Computed values

We ran r2SCAN+rVV10 on Sr2Zn2I (P63/mmc) and found that its formation energy per atom is -0.80 eV/atom.
When AgAuS (Pbcm) is calculated with r2SCAN+rVV10, the formation energy per atom is -0.08 eV/atom.
When Li2TeCl6 (P4_2/mnm) is calculated with r2SCAN+rVV10, the formation energy per atom is -1.36 eV/atom.
When TiTe (P4/nmm) is calculated with DFT-PBEsol, the formation energy per atom is -0.73 eV/atom.
We ran r2SCAN+rVV10 on NaRuO4 (I4_1/a) and found that its formation energy per atom is -1.19 eV/atom.
When KBrCl2 (Pbca) is calculated with r2SCAN+rVV10, the formation energy per atom is -1.26 eV/atom.
We ran DFT-r2SCAN on DyPd2Sn (P6_3/mmc) and found that its formation energy per atom is -0.92 eV/atom.
We ran DFT-r2SCAN on RuZn3 (P6_3/mmc) and found that its formation energy per atom is -0.14 eV/atom.